We ran DFT (r2SCAN) on a sheet of WSTe (two layers, turned 180°, S over W) (remark: doubtful) and found that its electron affinity is 3.00 eV.
We ran optB86b-vdW on an ultrathin sheet of MoTe2 (2L, parallel, top-layer Te over bottom-layer Mo) (remark: doubtful) and found that its electron affinity is 4.03 eV.